| Formula | Case | Functional | Remark | Pt 4f7/2 core-level binding energy (CLBE, Fermi-level reference, aligned to one measured peak) [eV] | Pt 4f7/2 binding energy shift relative to the substrate peak [eV] |
|---|---|---|---|---|---|
| clean Pt(111) surface | surface Pt atom (bonded to 9 Pt, and to Mo of the adsorbate; 0.2 Å above the adsorbate-free surface's top heavy atom) beside the adsorbed product of the step MoF6 → MoF5* + F*, at a coverage of 0.94/nm² | PBEsol ΔSCF on r²SCAN+rVV10 geometries | its lab check passed, but had no case like this; the program warned about the relaxation's electronic state; the product may have lower forms | 71.57 | 0.51 |